Computed values

uncoated NiAl(110) substrate, ordered monolayer of the alcohol C8H18O (R-OH → RO* + ½ H2, R = octyl), 3.46 molecules per nm², 2 per cell
functional: rev-vdW-DF2
remark: this kind of calculation missed its lab check; such tilts were far too large
average chain tilt angle with respect to the surface normal: 50.5 °

clean rutile SnO$_{2}$(110) slab, ordered monolayer of the thiol C6HF5S (R-SH → RS* + H*, R = pentafluorophenyl, H* on a surface anion), 3.11 molecules per nm², 2 per cell
functional: rev-vdW-DF2
remark: this kind of calculation missed its lab check; sensitive to the slab's thickness; such tilts were far too large
average chain tilt angle with respect to the surface normal: 42 °

Co(0001) (clean surface), ordered monolayer of the sulfonic acid C6H6O3S (R-SO3H → RSO3* + ½ H2, R = phenyl), 3.81 molecules per nm², 2 per cell
functional: rev-vdW-DF2
remark: this kind of calculation missed its lab check; such tilts were far too large
average chain tilt angle with respect to the surface normal: 3 °

bare tetragonal SrTiO3(001), SrO-ended, ordered monolayer of the phosphonic acid C6H7O3P (R-PO(OH)2 → RPO3H* + H*, R = phenyl, H* on a surface anion), 4.95 molecules per nm², 3 per cell
functional: rev-vdW-DF2
remark: this kind of calculation missed its lab check; such tilts were far too large
average chain tilt angle with respect to the surface normal: 13.7 °